Computed values

* lanthanum bismuth oxide (LaBiO3) [R-3]: r²SCAN maximum phonon wavenumber 604 cm⁻¹, highest zone-center longitudinal optical phonon frequency 604 cm⁻¹, phonon band center 244 cm⁻¹, ΘD from the first moment of the phonon DOS 467 K, width of the largest phonon bandgap 0 cm⁻¹, zero-point energy 45.3 meV/atom
* CH5FO4PSc [P212121]: r2SCAN+rVV10 maximum phonon wavenumber 3665 cm⁻¹, highest zone-center longitudinal optical phonon frequency 3665 cm⁻¹, phonon band center 913 cm⁻¹, ΘD from the first moment of the phonon DOS 1752 K, width of the largest phonon bandgap 1376 cm⁻¹, zero-point energy 169.8 meV/atom
* CaP2S6 [C2/c]: r²SCAN maximum phonon wavenumber 665 cm⁻¹, highest zone-center longitudinal optical phonon frequency 658 cm⁻¹, phonon band center 261 cm⁻¹, ΘD from the first moment of the phonon DOS 501 K, width of the largest phonon bandgap 57 cm⁻¹, zero-point energy 48.6 meV/atom
* BaCu2GeS4 [P3121]: r²SCAN maximum phonon wavenumber 401 cm⁻¹, highest zone-center longitudinal optical phonon frequency 401 cm⁻¹, phonon band center 188 cm⁻¹, ΘD from the first moment of the phonon DOS 361 K, width of the largest phonon bandgap 59 cm⁻¹, zero-point energy 35.0 meV/atom
* silver copper tantalum telluride (Ag2CuTaTe4) [P-42m]: r2SCAN+rVV10 maximum phonon wavenumber 212 cm⁻¹, highest zone-center longitudinal optical phonon frequency 212 cm⁻¹, phonon band center 119 cm⁻¹, ΘD from the first moment of the phonon DOS 229 K, width of the largest phonon bandgap 21 cm⁻¹, zero-point energy 22.2 meV/atom
* BaSn2O3 [C2/c]: r²SCAN maximum phonon wavenumber 672 cm⁻¹, highest zone-center longitudinal optical phonon frequency 672 cm⁻¹
* strontium scandium gallium sulfide (Sr2ScGaS5) [Cmc21]: r²SCAN maximum phonon wavenumber 409 cm⁻¹, highest zone-center longitudinal optical phonon frequency 408 cm⁻¹, phonon band center 196 cm⁻¹, ΘD from the first moment of the phonon DOS 376 K, width of the largest phonon bandgap 0 cm⁻¹, zero-point energy 36.4 meV/atom
* cadmium sulfide (CdS) [P63mc]: r2SCAN+rVV10 maximum phonon wavenumber 301 cm⁻¹, phonon band center 175 cm⁻¹, ΘD from the first moment of the phonon DOS 335 K, width of the largest phonon bandgap 87 cm⁻¹, zero-point energy 32.5 meV/atom, mass-specific isochoric heat capacity at 298 K 0.320 J/(g K) [expt.: CdS (wurtzite, P63mc): Debye temperature 219 K (0 K)]